{"compound": "Sn on Ga's site with added F near the interface of amorphous Al2O3 on amorphous InGaZnO4", "system": "2.5 Å into the amorphous InGaZnO4 from interface 1", "method": "HISS", "remark": "one site in one model; includes a wider rearrangement of the stack; not checked against measurements", "reaction energy for defect passivation using F₂ molecules as source or sink of atoms, Fermi level at the middle of the amorphous InGaZnO₄ band gap (exothermic negative) [eV]": -2.29, "energy change on passivation from HF, evolving 1/2 H₂, with the Fermi level at midgap of amorphous InGaZnO₄ (exothermic < 0) [eV]": 0.75}
{"compound": "SiO₂ on (001) silicon", "system": "Si dangling bond (backed by three Si, a model of the Pb1 centre) with added F near the interface, 0.7 Å into the Si from interface 2", "method": "HSE06", "remark": "one site in one model; the site was built around H, so may be tight; a lower structure may be missing; not checked against measurements", "reaction energy ΔE for passivation with a reservoir of F₂ molecules (Fermi level in the middle of the silicon band gap, negative when exothermic) [eV]": -4.85, "reaction energy ΔE of defect + HF → passivated defect + 1/2 H₂ (Fermi level at Si midgap, negative when exothermic) [eV]": -1.94}
{"compound": "Al substituting for Ga together with added F near the amorphous SiO₂/amorphous InGaZnO₄ interface (structural model 2)", "system": "4.1 Å into the amorphous InGaZnO4 from interface 1", "method": "HISS", "remark": "one site in one model; includes a wider rearrangement of the stack; not checked against measurements", "reaction energy for defect passivation using F₂ molecules as source or sink of atoms, Fermi level at the middle of the amorphous InGaZnO₄ band gap (exothermic negative) [eV]": -1.45, "energy change on passivation from HF, evolving 1/2 H₂, with the Fermi level at midgap of amorphous InGaZnO₄ (exothermic < 0) [eV]": 1.59}
{"compound": "an O vacancy with added 2 F near the interface of amorphous HfO2 on amorphous InGaZn4O7", "system": "1.8 Å into the amorphous HfO2 from interface 1", "method": "HSE06", "remark": "one site in one model; the defect moves or rebonds away from this site; a lower structure may be missing; not checked against measurements", "reaction energy for defect passivation using F₂ molecules as source or sink of atoms, Fermi level at the middle of the amorphous InGaZn₄O₇ band gap (exothermic negative) [eV]": -3.99, "energy of the passivation reaction with 2 HF that releases H₂ (negative = exothermic), E_F at midgap of amorphous InGaZn₄O₇ [eV]": 1.82}
{"compound": "an O vacancy with added 2 F near the interface of amorphous Al2O3 on amorphous SiO2", "system": "0.6 Å into the amorphous Al2O3 from interface 1", "method": "HISS", "remark": "one site in one model; a lower structure may be missing; not checked against measurements", "reaction energy for defect passivation using F₂ molecules as source or sink of atoms, Fermi level at the middle of the amorphous Al₂O₃ band gap (exothermic negative) [eV]": -9.15, "energy of the passivation reaction with 2 HF that releases H₂ (negative = exothermic), E_F at midgap of amorphous Al₂O₃ [eV]": -3.07}
{"compound": "near-interfacial V_O defect containing 2 added F atoms, a-HfO₂ on a-InGa₃Zn₂O₈", "system": "1.4 Å into the amorphous InGa3Zn2O8 from interface 1", "method": "r2SCAN", "remark": "one site in one model; includes a wider rearrangement of the stack; a lower structure may be missing; not checked against measurements", "reaction energy for defect passivation using F₂ molecules as source or sink of atoms, Fermi level at the middle of the amorphous InGa₃Zn₂O₈ band gap (exothermic negative) [eV]": -4.55, "energy of the passivation reaction with 2 HF that releases H₂ (negative = exothermic), E_F at midgap of amorphous InGa₃Zn₂O₈ [eV]": 1.09}
{"compound": "an O vacancy with added F near the interface of amorphous HfO2 on amorphous InGaZnO4", "system": "5.7 Å into the amorphous HfO2 from interface 1", "method": "HSE06", "remark": "one site in one model; a lower structure may be missing; not checked against measurements", "reaction energy for defect passivation using F₂ molecules as source or sink of atoms, Fermi level at the middle of the amorphous InGaZnO₄ band gap (exothermic negative) [eV]": -2.60, "energy change on passivation from HF, evolving 1/2 H₂, with the Fermi level at midgap of amorphous InGaZnO₄ (exothermic < 0) [eV]": 0.30}
{"compound": "F-decorated O vacancy near the interface of amorphous HfO₂ on amorphous In₂O₃", "system": "2.0 Å into the amorphous HfO2 from interface 1", "method": "r2SCAN", "remark": "one site in one model; a lower structure may be missing; not checked against measurements", "reaction energy for defect passivation using F₂ molecules as source or sink of atoms, Fermi level at the middle of the amorphous In₂O₃ band gap (exothermic negative) [eV]": -3.54, "energy change on passivation from HF, evolving 1/2 H₂, with the Fermi level at midgap of amorphous In₂O₃ (exothermic < 0) [eV]": -0.72}
{"compound": "a Si dangling bond (backed by two Ge and one O) with added F near the interface of HfO2/SiO2 on Si0.75Ge0.25(001) strained to Si", "system": "0.4 Å into the Si0.75Ge0.25 from interface 4, the lower (001) face of Si0.75Ge0.25 against SiO2", "method": "HSE06", "remark": "one site in one model; the site was built around H, so may be tight; a lower structure may be missing; not checked against measurements", "ΔE(passivation) with F₂ molecules as the source or sink of atoms, for ε_F at midgap in Si₀.₇₅Ge₀.₂₅ (negative values exothermic) [eV]": -5.45, "passivation reaction energy (negative if exothermic) from HF, releasing 1/2 H2 (Fermi level at mid-gap of Si0.75Ge0.25) [eV]": -2.55}
{"compound": "F-decorated O vacancy near the interface of amorphous Al₂O₃ on amorphous In₃GaZn₂O₈", "system": "1.3 Å into the amorphous Al2O3 from interface 1", "method": "HSE06", "remark": "one site in one model; a nearby site is lower; a lower state of another sort isn't counted; a lower structure may be missing; not checked against measurements", "reaction energy for defect passivation using F₂ molecules as source or sink of atoms, Fermi level at the middle of the amorphous In₃GaZn₂O₈ band gap (exothermic negative) [eV]": -3.76, "energy change on passivation from HF, evolving 1/2 H₂, with the Fermi level at midgap of amorphous In₃GaZn₂O₈ (exothermic < 0) [eV]": -0.86}